| Crystal | Space group | Method | Computed smallest direct band-gap energy E_g,dir [eV] | Crystal density [g/cm3] | E_compound − E_competing phases [meV/atom] |
|---|---|---|---|---|---|
| AuF6LiTl2 | I4/mmm | HSE06 | 2.89 | 7.38 | 179 |